With HSE06@PBE, we obtain for the (11-20) surface of NaYAsBr (R3m) (12.4 Å film) a VBM depth below vacuum of 4.59 eV.

With GGA-PBEsol, we obtain for a freestanding sheet of HfS3 (No. 11) (layer number N = 1) a VBM depth below vacuum of 5.88 eV.

Calculations on Tl2TiF6(11-20) (No. 164) (8.8 Å thick film) with r²SCAN yield a VBM depth below vacuum of 8.01 eV.

With DFT-LDA, we obtain for FeAsS(100) (No. 14) (15.6 Å thick film) (remark: doubtful) a VBM depth below vacuum of 5.14 eV.

With GGA-PBE, we obtain for polar orthorhombic ZrO2(100) (5.3 Å thick film) (remark: doubtful: the cells may differ in a second way, such as a distortion that only some of them made, so their differences needn't come from the stated change) a VBM depth below vacuum of 7.31 eV.

With rev-vdW-DF2, we obtain for ordered Cd0.2Hg0.2Zn0.6S(11-20) (No. 160) (7.8 Å thick film) a VBM depth below vacuum of 5.95 eV.

With DFT-LDA, we obtain for the (11-20) surface of PbCdSSe (R3m) (6.0 Å film) a VBM depth below vacuum of 5.12 eV.

Calculations on Ta2O5(010) (No. 59) (19.5 Å thick film) with vdW-DF yield a VBM depth below vacuum of 5.43 eV.

With r²SCAN, we obtain for ordered Mg0.5Cd0.5S0.5Se0.5(11-20) (No. 156) (12.5 Å thick film) a VBM depth below vacuum of 6.17 eV.

With GGA-PBEsol, we obtain for ordered ZnS0.4Se0.4Te0.2(010) (No. 44) (4.0 Å thick film) a VBM depth below vacuum of 5.21 eV.

Calculations on a freestanding sheet of Ge2Sb2Se5 (No. 164) (layer number N = 1) with rev-vdW-DF2 yield a VBM depth below vacuum of 5.48 eV.

With GGA-PBE, we obtain for the point defect S_Se^{0} in a sheet of TlGaSSe (supercell of 36 atoms) (remark: doubtful) a VBM depth below vacuum of 5.32 eV.